First-principles data

Lu4Ta12O35S (space group Cm, no. 8) | hybrid DFT (HSE06) | net spin moment 0.00 μB per atom
Cs2Cu3O2Br (space group P-3m1) | r²SCAN+rVV10 | density ρ 4.34 g/cm3 | formation energy with respect to competing phases 27 meV per atom | crystal binding energy relative to isolated atoms 3.74 eV per atom
Ti3C2Bi (space group P63/mmc, no. 194) | DFT (r2SCAN) | computed bandgap energy 0.00 eV
KV2Mo2O8(AsO4) (space group P-1, no. 2) | r²SCAN+rVV10 | computed bandgap energy 0.80 eV
NaGdGe30Te24Se8 (space group R3m, no. 160) | r²SCAN+rVV10 | density ρ 5.89 g/cm3 | formation energy with respect to competing phases 81 meV per atom | crystal binding energy relative to isolated atoms 3.40 eV per atom
Hf2ZrB6 (space group P6/mmm, no. 191) | DFT (r2SCAN) | density ρ 9.45 g/cm3 | formation energy with respect to competing phases 1 meV per atom | crystal binding energy relative to isolated atoms 7.24 eV per atom | DOS at the Fermi level 0.08 per eV per atom
CaPtSn (space group Pnma) | DFT (r2SCAN) | ΔHf -1.00 eV per atom
ordered Cs1.5K0.5TeO3 (space group P321, no. 150) | r²SCANh | net spin moment 0.00 μB per atom
ScTaGe (space group P-62m, no. 189) | DFT (r2SCAN) | net spin moment 0.00 μB per atom
NdThCN (space group P4/nmm, no. 129) | DFT (r2SCAN) | rigidity modulus 88 GPa | elastic modulus (E) 218 GPa
Zr4Si5Se3 (space group P4mm, no. 99) | DFT-PBEsol | incompressibility 118 GPa
BiVMoO7 (space group P21, no. 4) | r²SCAN+rVV10 | net spin moment 0.00 μB per atom
GdBi16ScAs6Te18 (space group P1, no. 1) | r²SCAN+rVV10 | volume per atom 32.8 Å^3/atom
(102)-oriented terbium disulfide surface (space group P21/c, no. 14) | DFT (r2SCAN) | E_surf 0.69 J/m^2
TiV4HgCd2 (space group P4/nmm, no. 129) | DFT (r2SCAN) | volume per atom 17.2 Å^3/atom
W2TeSe3 (space group P3m1), elements: metals | r²SCAN+rVV10 | minimum swap energy ΔE_swap over pairs of unlike atoms 7.31 eV
CsBa2Mo2ReO12 (space group C2/c) | DFT (r2SCAN) | ΔHf -2.51 eV per atom
(110)-oriented Ba2PtAu2 surface (space group Cmce, no. 64) | DFT (r2SCAN) | workfunction 1.73 eV
AgZn3GaS5 (space group P1, no. 1) | DD-r²SCANH with spin-orbit coupling | computed bandgap energy 3.34 eV
CaMnSiO5 (space group C2/c, no. 15) | DFT (r2SCAN) | volume per atom 10.8 Å^3/atom
TiMo2 (space group P-3m1, no. 164) | DFT (r2SCAN) | net spin moment 0.00 μB per atom
CsAs2Se3 (space group Pnma, no. 62) | hybrid DFT (HSE06) | computed Eg (direct) 2.22 eV
Sc3ZrAs4 (space group P4/mmm, no. 123) | DFT (r2SCAN) | rigidity modulus 66 GPa | elastic modulus (E) 163 GPa
(130)-oriented TaMnAl surface (space group Cmcm, no. 63) | DFT (r2SCAN) | E_surf 2.33 J/m^2